Simulation summary

We ran WC on the point defect Mo<sub>Zr</sub> (5-fold site) in Zr<sub>4</sub>N<sub>3</sub> (P-1, no. 2) (1 in 16) (remark: doubtful: it includes the strain energy of another functional's geometry) and found that its substitution energy E<sub>sub</sub> is 2.99 eV.

When Hf₂Zr₃TiFeSe₂ (No. 8) is calculated with HSE06 (remark: doubtful: it includes the strain energy of another functional's geometry), the ΔE<sub>mix</sub> vs. P31m Hf<sub>3</sub>Zr<sub>3</sub>FeSe<sub>2</sub> and P31m Zr<sub>3</sub>Ti<sub>3</sub>FeSe<sub>2</sub> is 28.13 meV per atom.

We ran GGA-PBEsol on NbFePd₁₄ (P4/mmm, #123) and found that its unit cell dimension a is 5.501 angstrom and its c lattice constant is 7.687 angstrom.

When Ge2Te3 (P-31m) is calculated with r2SCAN+rVV10, the atomic volume is 29.5 Å³ per atom.

We ran MACE-MPA-0 (machine-learned potential) on ordered Ta<sub>1.5</sub>Nb<sub>0.5</sub>Au (Fmm2, no. 42) (remark: doubtful: it relaxed to a cell whose proportions differ from the given one's by over 8%) and found that its compression modulus is 183 GPa.

We ran SevenNet-l3i5 (machine-learned potential) on Zr3Pd3GeSi2 (Imm2) and found that its atomic volume is 19.2 Å³ per atom.

When the (010) surface of HfPdSb (Pnma) (10.9 Å film) is calculated with GGA-PBEsol, the calculated energy band gap is 0.00 eV.

When the point defect Ga<sub>Zn</sub> (site 2 of 3) in Mg<sub>3</sub>Cd<sub>2</sub>Zn<sub>3</sub>Se<sub>8</sub> (Pm, no. 6) (1 in 6) is calculated with r²SCAN, the unit cell dimension a is 7.257 angstrom, the unit-cell edge length b is 4.188 angstrom, the c lattice constant is 13.82 angstrom, the average distance from the dopant site to its 4 nearest neighbors is 2.599 angstrom and the change in cell volume per atom is 1.307 %.